At the r2SCAN level, interstitial O near the interface of Al2O3 on cation-terminated In0.5Ga0.5As(001) (0.8 Å into the In0.5Ga0.5As from interface 2, the lower cation-terminated (001) face of In0.5Ga0.5As against Al2O3, bonded to 1 As + 1 In at charge 0, bonded to 1 Ga + 2 In at charge -2) (remark: one site in one model; shallow levels aren't counted) shows a stable charge across the gap of In0.5Ga0.5As of 0.00 e.